{"compound": "amorphous SiO2 with 4.1 OH per 100 Å² of surface", "system": "reaction [C4H10O3P]* + Ru(dmbd)(CO)3 → [C4H10O3P]Ru(dmbd)(CO)2* + CO (Ru(dmbd)(CO)3 = tricarbonyl(2,3-dimethylbutadiene)ruthenium) at a full inhibitor layer of butylphosphonic acid (bound by BuPO3H2 + OH* → PC4H10O3* + H2O; 3.4 per nm²), less one molecule per cell,, 1.45 nm² periodic slab, gas held at 10 Pa", "method": "transition-state theory on optB88-vdW//r²SCAN+rVV10", "remark": "not checked against measurements; a higher saddle may lie on the way; an unconfirmed saddle; one patch of a glass that a learned potential made; the reference layer relaxed to a lower form; the slab has a lower form; with estimated vibrations", "log10 of the net rate per site in s⁻¹, ignoring competing reactions (150 °C)": -9.6, "log10 of the net rate per site in s⁻¹, ignoring competing reactions (250 °C)": -8.0, "log10 of the net rate per site in s⁻¹, ignoring competing reactions (350 °C)": -6.8}